optB88-vdW//rev-vdW-DF2 run on the reaction Ru(acac)2(CO)2* + O* → Ru(CH3C(O)CHC(CH2)O)(acac)(CO)2* + OH* on Ru(0001) precovered with 5.0 O per nm², 1.59 nm² cell, acac: acetylacetonate (remark: the same calculation in rev-vdW-DF2 missed its lab check on clean surfaces' barriers; the clean surface's cell may differ in width) finished: transition-state energy relative to that on the clean surface, both referenced to the gas phase = 0.66 eV
r2SCAN+rVV10//rev-vdW-DF2 run on reaction Mo(PhEt)2* → Mo(cyclo[C(CHCH3)CHCHCHCHCH])(PhEt)* + H* on Mo(321) precovered with 7.8 H per nm², 1.67 nm² cell, PhEt: ethylbenzene (remark: the same calculation in rev-vdW-DF2 missed its lab check on clean surfaces' barriers; it binds differently on the clean surface) finished: transition-state energy relative to that on the clean surface, both referenced to the gas phase = 1.00 eV
RPBE//rev-vdW-DF2 run on elementary step MoCl5(ads) + Si(ads) → MoCl4(ads) + SiCl(ads) on Si-terminated Mo3Si(110) at a precoverage of 8.9 Si nm⁻², supercell area of 1.35 nm² finished: transition-state energy relative to that on the clean surface, both referenced to the gas phase = 0.93 eV
rev-vdW-DF2 run on the reaction SiH(CH3)3* → Si(CH3)3* + H* on Ir(111) precovered with 1.9 hfac per nm², 1.61 nm² cell, hfac: hexafluoroacetylacetonate (remark: this method missed its lab check on clean surfaces' barriers; the clean surface's value is doubtful; the clean surface's cell may differ in width) finished: transition-state energy relative to that on the clean surface, both referenced to the gas phase = -0.30 eV
r2SCAN+rVV10//rev-vdW-DF2 run on reaction Rh(MeCp)(chd)* → Rh(chd)* + (MeCp)* on Rh(111) precovered with 5.7 NH per nm², 1.57 nm² cell, chd: 1,3-cyclohexadiene (remark: the same calculation in rev-vdW-DF2 missed its lab check on clean surfaces' barriers; the barrier may be far too high, as the path may not begin at the reactant's lowest pose; the clean surface's value is doubtful; DFT didn't follow the whole path; the slab's lower magnetic state isn't used; it binds differently on the clean surface) finished: transition-state energy relative to that on the clean surface, both referenced to the gas phase = 1.75 eV
optB88-vdW//rev-vdW-DF2 run on the reaction SiH3N(CH3)2* → N(CH3)2* + SiH3* on Co/Si-terminated CoSi(100) precovered with 1.3 iPr-amd per nm², 1.56 nm² cell, iPr-amd: N,N'-diisopropylacetamidinate (remark: the same calculation in rev-vdW-DF2 missed its lab check on clean surfaces' barriers; the program warned about an electronic state; only an estimate, as no saddle converged; the clean surface's cell may differ in width) finished: transition-state energy relative to that on the clean surface, both referenced to the gas phase = 0.94 eV